1. polar o-phase (Pca21) ZrO₂ containing uncompensated O vacancies at a site concentration of 3.12%, Zr₃₂O₆₂ supercell, -2% biaxial strain in the (111) film plane: r2SCAN+rVV10 volume per cation site 32.93 Å³, mean polar displacement of the anions from their fluorite sites 0.327 Å, mean in-plane stress (positive if tensile) -8.4 GPa